DFT results

Within DFT (PBEsol), the Ag/InP(110) interface with an interlayer of H is found to have a log10 of the density of mid-gap states of 13.81 per eV and cm² and a work of separation of 0.747 J/m².
Within DFT (PBEsol), the silver overlayer separated from the (110) surface of GaP by 3 planes of BeTe is found to have a log10 of the density of mid-gap states of 12.95 per eV and cm² and a work of separation of 1.08 J/m².
the rhodium overlayer separated from the (110) surface of GaP by 2 planes of BeTe was studied in LDA, where its log10 of the density of mid-gap states equals 13.48 per eV and cm², its work of separation equals 1.52 J/m² and its pinning slope S equals 0.31.
Ag on 3-plane ZnSe on GaP(110) was studied in DFT (PBEsol), where its log10 of the density of mid-gap states equals 13.10 per eV and cm² and its work of separation equals 1.06 J/m².
La on GaP(110) was studied in DFT (PBEsol), where its log10 of the density of mid-gap states equals 14.35 per eV and cm² and its work of separation equals 3.19 J/m².
Within DFT (PBEsol), Ag on 3-plane ZnS on GaP(110) is found to have a log10 of the density of mid-gap states of 12.86 per eV and cm² and a work of separation of 1.25 J/m².
La/MgS(3 ML)/Si(110) was studied in DFT (PBEsol), where its log10 of the density of mid-gap states equals 12.95 per eV and cm² and its work of separation equals 1.40 J/m².
Within DFT (PBEsol), Ag on H on Ge(110) is found to have a log10 of the density of mid-gap states of 14.11 per eV and cm² and a work of separation of 0.485 J/m².
Within DFT (PBEsol), Pt/ZnSe(3 ML)/Ge(110) is found to have a log10 of the density of mid-gap states of 13.37 per eV and cm² and a work of separation of 0.926 J/m².
Within DFT (PBEsol), Ca/ZnS(3 ML)/Si(110) is found to have a log10 of the density of mid-gap states of 13.09 per eV and cm².
Within DFT (PBEsol), Ag on 3-plane BeTe on GaAs(110) is found to have a log10 of the density of mid-gap states of 13.22 per eV and cm² and a work of separation of 1.09 J/m².
the calcium overlayer separated from the (110) surface of InP by 2 planes of MgS was studied in DFT (PBEsol), where its log10 of the density of mid-gap states equals 13.33 per eV and cm² and its work of separation equals 1.18 J/m².